DFT results

Formula	Case	Method	Remark	Isotropic part of the nitrogen-14 hyperfine tensor [MHz]	Dipolar hyperfine coupling T of ¹⁴N (A∥ = A_iso + 2T) [MHz]
AlN	complex of a carbon atom occupying a nitrogen lattice site and a calcium atom occupying an aluminum lattice site, charge +1, spin 1/2, about Cs symmetry, nucleus: N with 4 Al at 1.85 to 1.90 Å, 2.82 Å from the atom with the most spin, mean of 2 alike	r2SCAN on HSE06 geometries	this charge is never the stable one; in a test radical the isotropic part was over 25% off the all-electron value	4.41	3.70